Computed values

With r²SCAN shifted to the HSE06 gap+SOC, we obtain for rhombohedral Tl2Mg(SeO3)2 [R-3m] a refractive index for 589 nm light polarised normal to the c axis of 2.20 and a c-axis refractive index at 589 nm of 2.17.

Calculations on monoclinic C6H14Cl2CuN6O4 [P21/c] with r²SCAN+rVV10 shifted to the HSE06 gap yield a principal refractive index at 589 nm (axis inclined 28° to c) of 1.60, a refractive index for 589 nm light polarised parallel to the b-axis of 1.72 and a RI at 589 nm (vibration direction 35° from a) of 1.73.

With r²SCAN+rVV10 shifted to the HSE06 gap, we obtain for KLi2AsBr6 [R-3] a refractive index for 589 nm light polarised normal to the c axis of 2.14 and a c-axis refractive index at 589 nm of 2.08.

Calculations on C12H20N2OSi [P21] with r²SCAN+rVV10 shifted to the HSE06 gap yield a principal refractive index at 589 nm (axis inclined 10° to c) of 1.62, a refractive index for 589 nm light polarised parallel to the b-axis of 1.65 and a refractive index at 589 nm nearly normal to the bc plane of 1.67.

With r²SCAN+rVV10 shifted to the HSE06 gap, we obtain for C18H24CuN2O12 [P-1] a n (λ = 589 nm, E at 48° to b) of 1.51, a principal refractive index at 589 nm (axis inclined 16° to c) of 1.76 and a RI at 589 nm (vibration direction 40° from a) of 2.02.

With r²SCAN shifted to the HSE06 gap, we obtain for tetragonal RbK2BN2 [I4/mmm] a refractive index for 589 nm light polarised normal to the c axis of 1.78 and a c-axis refractive index at 589 nm of 1.94.

Calculations on monoclinic RbEuW2O8 [C2/c] with r²SCAN shifted to the HSE06 gap yield a principal refractive index at 589 nm (axis inclined 29° to c) of 2.00, a RI at 589 nm (vibration direction 21° from a) of 2.04 and a n (λ = 589 nm, E at 17° to b) of 2.06.

With r²SCAN shifted to the HSE06 gap, we obtain for CdScIO6 [P-31c] a refractive index for 589 nm light polarised normal to the c axis of 2.00 and a c-axis refractive index at 589 nm of 1.91.

With r²SCAN shifted to the HSE06 gap, we obtain for Sr2ZrF8 [I-42m] a refractive index for 589 nm light polarised normal to the c axis of 1.48 and a c-axis refractive index at 589 nm of 1.49.

With r²SCAN shifted to the HSE06 gap, we obtain for orthorhombic BaYCuS3 [Cmcm] a refractive index along the a axis at 589 nm of 2.57, a refractive index for 589 nm light polarised parallel to the b-axis of 2.48 and a c-axis refractive index at 589 nm of 2.56.

With r²SCAN shifted to the HSE06 gap, we obtain for LaBO3 [Ama2] a refractive index along the a axis at 589 nm of 1.86, a refractive index for 589 nm light polarised parallel to the b-axis of 1.74 and a c-axis refractive index at 589 nm of 1.77. In experiments on LaBO3 (Pnma), the refractive index is 1.856 (at 589 nm, middle principal value) and the refractive index is 1.882 (at 589 nm, greatest principal value).

Calculations on triclinic C18H14N4O2S [P-1] with r²SCAN+rVV10 shifted to the HSE06 gap yield a n (λ = 589 nm, E at 40° to b) of 1.73, a RI at 589 nm (vibration direction 43° from a) of 2.10 and a principal refractive index at 589 nm (axis inclined 50° to c) of 2.31.